DFT results

Formula, Symmetry, System, Method, Remark, Result
Al, "Fm-3m, No. 225", "vacancy-mediated migration of La, on Al's site, paired with a vacancy of Al", r²SCAN, this method missed its lab check on differences between solutes, Q with thermal equilibrium vacancies 0.84 eV; activation energy for diffusion with a frozen-in vacancy concentration 0.10 eV
H diffusion along the Σ5 (001) twist grain boundary in fcc Cu, -, -, r²SCAN, this method missed its lab check, segregation energy relative to the most stable site in bulk Cu (negative = favourable) -0.19 eV
amorphous indium gallium zinc oxide with an atomic ratio of In:Ga:Zn = 2:1:3, -, "O atom (bonded to 2 In and 1 Zn; 3.24 Å from the defect) at interstitial H (charge -1; as H on metal; nearest metals Zn at 1.7 Å, In at 1.8 Å, Zn at 2.7 Å, Zn at 2.8 Å and Zn at 3.0 Å)", HSE06 on r2SCAN geometries, such values missed their lab check; a learned potential made the glass; usually not the lowest form at this charge; includes a lasting rearrangement of the glass, oxygen-17 quadrupolar coupling C_Q 4.70 MHz
rhombohedral LaAlO3, -, "substitutional Ni impurity at the Al site, in its lowest form at each charge", HSE, "rough, as the host's stress is far from linear; the supercell may bias an open shell's anisotropy; not checked against measurements", "slope of the defect formation energy versus biaxial strain in the (001) plane (tensile positive) for charge state 0 -48 meV/%; strain derivative of the defect formation energy for uniaxial stress along [100] (tensile strain positive), charge state 0, minimum over defect orientations -25 meV/%; strain derivative of the defect formation energy for uniaxial stress along [100] (tensile strain positive), charge state 0, maximum over defect orientations 6 meV/%"